Q: What does r2SCAN give for an O atom (bonded to 3 In and 1 Zn; to 2 In and 1 Zn without the defect; 2.98 Å from the defect) at interstitial H (charge +1; as a hydroxyl; nearest metals In at 2.6 Å, In at 2.6 Å, In at 2.7 Å, In at 2.8 Å and In at 2.8 Å) in In-Zn-O in the amorphous phase (In:Zn at. ratio 1:1) (remark: such values missed their lab check; a learned potential made the glass; includes a lasting rearrangement of the glass)?
A: The ¹⁷O quadrupolar coupling constant C_Q is 1.84 MHz and the ηQ is 0.71.

Q: What does scalar-relativistic r2SCAN give for an isolated pair of neutral K and Cd atoms (lowest electronic state found, spin-unrestricted)?
A: The Nα − Nβ at R = 0.25 Å is 1, the Nα − Nβ at R = 0.3 Å is 1, the Nα − Nβ at R = 0.35 Å is 1, the Nα − Nβ at R = 0.4 Å is 1, the Nα − Nβ at R = 0.45 Å is 1 and the Nα − Nβ at R = 0.5 Å is 3.

Task: estimate the transition-state theory on CCSD(T)//PBE0-D3(BJ) result for the gas-phase reaction ZrH4 + NH3 → ZrH3(NH2) + H2 (remark: not checked against measurements; the reactants first form a complex; the barrier from the reactants' complex may be much higher).
Answer: log10(k_obs/s⁻¹) under pseudo-first-order conditions, 100 Pa co-reactant, 200 °C 6.3, log10(k_obs/s⁻¹) under pseudo-first-order conditions, 100 Pa co-reactant, 300 °C 5.9 and log10(k_obs/s⁻¹) under pseudo-first-order conditions, 100 Pa co-reactant, 400 °C 5.7

Task: estimate the HSE06 result for Mn-doped polar orthorhombic HfO2 (Pca2₁) with Mn on 3.12% of cation sites and charge-compensating vacancies on 1.56% of O sites (stress-free, Hf31MnO63 SQS supercell, one configuration) (remark: not checked against measurements).
Answer: calculated energy gap (counting any defect levels) 3.87 eV